Within r2SCAN+D4, InNa2AgO2 (space group I4mm) (remark: without LO-TO splitting) is found to have a highest phonon wavenumber at q = 0 (without LO–TO splitting) of 530 1/cm.